Calculated properties

substitutional H on one Si site 4.4 Å below the Si-terminated (112) surface of tetragonal MoSi₂ (H in a side position in the vacancy, including vacancy formation) was studied in RPBE on rescaled rev-vdW-DF2 geometries (remark: the same calculation in rev-vdW-DF2 missed its lab check on pure metals), where its substitutional formation energy of H on the Si site relative to ½ H₂(g) and bulk Si equals 2.44 eV.
one Ta atom replacing an Si atom in the topmost plane of the C54-TiSi₂(131) surface terminated by both Si and Ti (cell edges a₀ < b₀ < c₀) was studied in rev-vdW-DF2 (remark: this method missed its lab check on pure metals), where its E_sub (Ta replacing Si, solid Ta and Si as references) equals 1.76 eV and its energy of segregation from the corresponding site 4.6 Å deep to this site (negative if favorable) equals 0.23 eV.
S_Ta in ε-TaN(101̄1) (N termination, site depth 3.3 Å) was studied in r²SCAN+rVV10 on rescaled rev-vdW-DF2 geometries (remark: the same calculation in rev-vdW-DF2 missed its lab check on pure metals), where its energy to replace one tantalum atom with sulfur, using gaseous H₂S minus H₂ as the source and solid tantalum as the sink equals 5.55 eV.